Calculated properties

| Compound | System | Functional | Remark | Lower limit of log10 of the uptake rate on Cu(111) over that on hydroxylated Si₃N₄ at 150 °C | Lower limit of log10 of the uptake rate on Cu(111) over that on hydroxylated Si₃N₄ at 350 °C | Upper bound of log10 of the Cu(111)-to-hydroxylated-Si₃N₄ uptake-rate ratio at 150 °C | Upper bound of log10 of the Cu(111)-to-hydroxylated-Si₃N₄ uptake-rate ratio at 350 °C |
|---|---|---|---|---|---|---|---|
| bare Cu(111) versus β-Si₃N₄(0001) with 6.0 OH and 6.0 NH per nm² | initial uptake of HfCl4 after the inhibitor acetic acid (100 Pa; a full layer wherever it stays), precursor partial pressure 10 Pa | transition-state theory on rev-vdW-DF2//r2SCAN+rVV10 (no better than guessing on published processes) | this method missed its lab check on sticking probabilities; first steps on ideal surfaces, not a film's selectivity; the limits are for a further step that takes 1 s or no time; the slab has a lower form; this approach missed its lab check on selectivity; uptake on Cu(111) is rough; uptake on hydroxylated Si3N4 may be too low | -0.2 | -3.3 | 9.0 | 7.7 |